First-principles data

Calculations on gaseous Ru(NH2)(hfac)(CO)2 (name: amidodicarbonyl(hexafluoroacetylacetonato)ruthenium) with ωB97M-V//ωB97X-D3(BJ) yield an energy change on structural relaxation of the cation after vertical ionization of -0.67 eV and an energy change of the anion on relaxation from the neutral geometry of -0.65 eV.